{"formula": "NiSi2", "sg": "Fm-3m", "case": "Ti_i-V_Ni, in a hole beside the vacant site", "xc": "RPBE", "remark": "not checked against measurements; the real crystal may never be dilute in its defects", "ΔE_f relative to substitutional Ti on the Ni sublattice [eV]": -0.29, "ΔE_f relative to the most stable Ti site (Ni-rich limit set by E_f = 0 for a native defect) [eV]": 1.28, "ΔE_f relative to the most stable Ti site (Si-rich limit set by E_f = 0 for a native defect) [eV]": 0.00, "formation energy above that of the most favorable Ti site, for chemical potentials at the middle of their allowed range [eV]": 0.53}